Crystal & Space group & Theory & Result \\
\hline
TiAu4Zn3 & No. 65 & SevenNet-l3i5 (machine-learned potential) & average volume per atom 16 Å3/atom \\
TaMnCu6 & No. 123 & rVV10 & net spin moment 0.5 μ_B/atom \\